First-principles data

Q: What does AFQMC give for COTe in R3m?
A: The E$_{coh}$ is 4.329 eV atom⁻¹.